ZrSc2NaO2N2 in R-3m, rhombohedral was studied in r2SCAN+rVV10, where its density equals 4.72 g/cm³, its energy above competing phases equals 16 meV/atom, its cohesive energy equals 6.51 eV/atom and its states at Fermi level equals 0.12 per eV per atom. YRb2F5 in Pnma, orthorhombic was studied in r²SCAN, where its density equals 4.14 g/cm³, its energy above competing phases equals -22 meV/atom and its cohesive energy equals 4.98 eV/atom. Within r²SCAN, half-Heusler VCoSn in F-43m is found to have a density of 7.94 g/cm³, an energy above competing phases of 11 meV/atom and a cohesive energy of 4.31 eV/atom. BiCa3Te2 in P-3m1, trigonal was studied in r2SCAN+rVV10, where its density equals 4.96 g/cm³, its energy above competing phases equals 74 meV/atom, its cohesive energy equals 3.88 eV/atom and its states at Fermi level equals 0.31 per eV per atom. Within r2SCAN+D4, Y3N2F2 in Cmcm, orthorhombic is found to have a density of 5.22 g/cm³, an energy above competing phases of 268 meV/atom and a states at Fermi level of 0.24 per eV per atom. ZrK2Sb2Se6 in C2/m, monoclinic was studied in r2SCAN+rVV10, where its density equals 4.49 g/cm³ and its cohesive energy equals 3.72 eV/atom. Cd4MgGe2Te4Se3 in P3m1, trigonal was studied in r²SCAN, where its density equals 5.42 g/cm³ and its energy above competing phases equals 47 meV/atom. Within r2SCAN+rVV10, Al2VS4 in R-3m is found to have a density of 2.77 g/cm³ and an energy above competing phases of 16 meV/atom. VHfLuB6 in Pbam, orthorhombic was studied in HSE, where its density equals 8.98 g/cm³ and its energy above competing phases equals -5 meV/atom. Within r²SCAN, Mo2InSe4 in R-3m, rhombohedral is found to have a density of 6.60 g/cm³, an energy above competing phases of 76 meV/atom, a cohesive energy of 4.00 eV/atom and a states at Fermi level of 0.44 per eV per atom. Within r2SCAN+rVV10, HoHCl2 in P6_3/mmc, hexagonal is found to have a density of 5.16 g/cm³ and an energy above competing phases of -48 meV/atom. Within r2SCAN+U+rVV10, CuTeCl5 in P4/n, tetragonal is found to have a density of 3.46 g/cm³ and an energy above competing phases of 31 meV/atom.